| formula | space group | case | functional | remark | ω$_{max}$(Γ) [cm⁻¹] |
|---|---|---|---|---|---|
| AlB$_{4}$N$_{4}$P | No. 160 | +1.2% shear, axes [11$\bar{2}$0] and [1$\bar{1}$00] | PET-OMat-S (machine-learned potential) | without LO-TO splitting | 1143 |